DFT results

| compound | symmetry | functional | bulk modulus [GPa] |
|---|---|---|---|
| orthorhombic GaAsO$_4$ | Cmmm | DFT (PBEsol) | 203 |
| trigonal Al$_3$As$_2$Sb | P3m1 | DFT (r2SCAN) | 68 |
| trigonal SnBi$_4$S$_7$ | P$\bar{3}$m1 | rVV10 | 40 |
| cubic CaAgSb | F$\bar{4}$3m | PET-OMAD-S (machine-learned potential) | 51 |
| orthorhombic Sn$_2$Ge$_3$C | Imm2 | DFT (r2SCAN) | 71 |
| hexagonal LaAgCuZn$_3$ | P$\bar{6}$m2 | PET-MAD-S 1.6 (machine-learned potential) | 85 |
| triclinic Ni$_{10}$SiGe | P$\bar{1}$ | SevenNet-l3i5 (machine-learned potential) | 206 |
| rhombohedral ZrNb$_3$C$_3$ | R3m | MACE-MPA-0 (machine-learned potential) | 226 |